When a substitutional Cu impurity at the La site in hexagonal lanthanum oxide (charge -1, spin 1/2, about Cs symmetry, nucleus: La with 7 O at 2.34 to 2.94 Å, 5.01 Å from the atom with the most spin) is calculated with PBEsol on HSE06 geometries (remark: hardly checked against measurements for such a metal; the isotropic part lacks core polarization), the ¹³⁹La isotropic hyperfine coupling constant is 10.6 MHz and the b(¹³⁹La) (A∥ = a_iso + 2b) is 3.60 MHz.